First-principles data

PBEsol, harmonic predicts that 1T'-tantalum(IV) telluride [C2/m] has a PBEsol frequency of the lowest zone-center optical mode (imaginary given as negative) of 53 cm⁻¹, a GGA-PBEsol frequency of the top Gamma-point phonon excluding the LO shift of 229 cm⁻¹, a min ω_ph(q) over cell-doubling q (PBEsol, < 0 if imaginary) of 21 cm⁻¹, a most negative phonon frequency (PBEsol, 0 if no imaginary modes) of -13 cm⁻¹ and a highest phonon frequency calculated with PBEsol of 232 cm⁻¹.
PBEsol, harmonic predicts that perovskite AlTi3C has a PBEsol frequency of the lowest zone-center optical mode (imaginary given as negative) of 227 cm⁻¹, a GGA-PBEsol frequency of the top Gamma-point phonon excluding the LO shift of 708 cm⁻¹, a min ω_ph(q) over cell-doubling q (PBEsol, < 0 if imaginary) of -20 cm⁻¹, a most negative phonon frequency (PBEsol, 0 if no imaginary modes) of -20 cm⁻¹ and a highest phonon frequency calculated with PBEsol of 708 cm⁻¹.
PBEsol, harmonic predicts that rock-salt hafnium mononitride [Fm-3m] has a PBEsol frequency of the lowest zone-center optical mode (imaginary given as negative) of 503 cm⁻¹, a GGA-PBEsol frequency of the top Gamma-point phonon excluding the LO shift of 503 cm⁻¹, a min ω_ph(q) over cell-doubling q (PBEsol, < 0 if imaginary) of 122 cm⁻¹, a most negative phonon frequency (PBEsol, 0 if no imaginary modes) of 0 cm⁻¹, a highest phonon frequency calculated with PBEsol of 551 cm⁻¹ and an average phonon frequency (PBEsol) of 323 cm⁻¹.
PBEsol, harmonic predicts that ZrFe4P2 [P42/mnm] (remark: relaxed again to a volume 9% smaller than its try's) has a PBEsol frequency of the lowest zone-center optical mode (imaginary given as negative) of 136 cm⁻¹, a GGA-PBEsol frequency of the top Gamma-point phonon excluding the LO shift of 449 cm⁻¹, a min ω_ph(q) over cell-doubling q (PBEsol, < 0 if imaginary) of 92 cm⁻¹, a most negative phonon frequency (PBEsol, 0 if no imaginary modes) of 0 cm⁻¹, a highest phonon frequency calculated with PBEsol of 449 cm⁻¹ and an average phonon frequency (PBEsol) of 269 cm⁻¹.
PBEsol, harmonic gives In7AlAs8 [F-43m] (element: In) a PBEsol frequency of the lowest zone-center optical mode (imaginary given as negative) of 41 cm⁻¹, a GGA-PBEsol frequency of the top Gamma-point phonon excluding the LO shift of 313 cm⁻¹, a min ω_ph(q) over cell-doubling q (PBEsol, < 0 if imaginary) of 35 cm⁻¹, a most negative phonon frequency (PBEsol, 0 if no imaginary modes) of 0 cm⁻¹, a highest phonon frequency calculated with PBEsol of 322 cm⁻¹ and an average phonon frequency (PBEsol) of 152 cm⁻¹.
PBEsol, harmonic gives LiGdCuTe4 [P4/nmm] a PBEsol frequency of the lowest zone-center optical mode (imaginary given as negative) of 8 cm⁻¹, a GGA-PBEsol frequency of the top Gamma-point phonon excluding the LO shift of 221 cm⁻¹, a min ω_ph(q) over cell-doubling q (PBEsol, < 0 if imaginary) of -35 cm⁻¹, a most negative phonon frequency (PBEsol, 0 if no imaginary modes) of -35 cm⁻¹ and a highest phonon frequency calculated with PBEsol of 249 cm⁻¹.
PBEsol, harmonic predicts that Pt3Y5 [P6_3/mcm] has a PBEsol frequency of the lowest zone-center optical mode (imaginary given as negative) of -35 cm⁻¹, a GGA-PBEsol frequency of the top Gamma-point phonon excluding the LO shift of 225 cm⁻¹, a min ω_ph(q) over cell-doubling q (PBEsol, < 0 if imaginary) of -34 cm⁻¹, a most negative phonon frequency (PBEsol, 0 if no imaginary modes) of -35 cm⁻¹ and a highest phonon frequency calculated with PBEsol of 227 cm⁻¹.
PBEsol, harmonic gives Zn2Ac3Si4 [C2/m] (element: Zn) a PBEsol frequency of the lowest zone-center optical mode (imaginary given as negative) of 74 cm⁻¹, a GGA-PBEsol frequency of the top Gamma-point phonon excluding the LO shift of 384 cm⁻¹, a min ω_ph(q) over cell-doubling q (PBEsol, < 0 if imaginary) of 46 cm⁻¹, a most negative phonon frequency (PBEsol, 0 if no imaginary modes) of 0 cm⁻¹, a highest phonon frequency calculated with PBEsol of 387 cm⁻¹ and an average phonon frequency (PBEsol) of 176 cm⁻¹.
PBEsol, harmonic gives PtPbTe [P2_13] (element: Te) a PBEsol frequency of the lowest zone-center optical mode (imaginary given as negative) of 54 cm⁻¹, a GGA-PBEsol frequency of the top Gamma-point phonon excluding the LO shift of 167 cm⁻¹, a min ω_ph(q) over cell-doubling q (PBEsol, < 0 if imaginary) of 39 cm⁻¹, a most negative phonon frequency (PBEsol, 0 if no imaginary modes) of 0 cm⁻¹, a highest phonon frequency calculated with PBEsol of 167 cm⁻¹ and an average phonon frequency (PBEsol) of 109 cm⁻¹.
PBEsol, harmonic gives TaScGe [I4/mmm] a PBEsol frequency of the lowest zone-center optical mode (imaginary given as negative) of 112 cm⁻¹, a GGA-PBEsol frequency of the top Gamma-point phonon excluding the LO shift of 237 cm⁻¹, a min ω_ph(q) over cell-doubling q (PBEsol, < 0 if imaginary) of -51 cm⁻¹, a most negative phonon frequency (PBEsol, 0 if no imaginary modes) of -51 cm⁻¹ and a highest phonon frequency calculated with PBEsol of 243 cm⁻¹.
PBEsol, harmonic predicts that Ir3ScB2 [P6/mmm] has a PBEsol frequency of the lowest zone-center optical mode (imaginary given as negative) of -39 cm⁻¹, a GGA-PBEsol frequency of the top Gamma-point phonon excluding the LO shift of 694 cm⁻¹, a min ω_ph(q) over cell-doubling q (PBEsol, < 0 if imaginary) of -17 cm⁻¹, a most negative phonon frequency (PBEsol, 0 if no imaginary modes) of -39 cm⁻¹ and a highest phonon frequency calculated with PBEsol of 828 cm⁻¹.
PBEsol, harmonic predicts that SnZn3Rh4 [P4/mmm] (element: Zn) has a PBEsol frequency of the lowest zone-center optical mode (imaginary given as negative) of 93 cm⁻¹, a GGA-PBEsol frequency of the top Gamma-point phonon excluding the LO shift of 250 cm⁻¹, a min ω_ph(q) over cell-doubling q (PBEsol, < 0 if imaginary) of 68 cm⁻¹, a most negative phonon frequency (PBEsol, 0 if no imaginary modes) of 0 cm⁻¹, a highest phonon frequency calculated with PBEsol of 263 cm⁻¹ and an average phonon frequency (PBEsol) of 166 cm⁻¹.